| Crystal | Symmetry | Method | Formation energy from the elements [eV per atom] |
|---|---|---|---|
| orthorhombic MgO₃Zn₂ | Cmc2₁, no. 36 | LDA | -2.01 |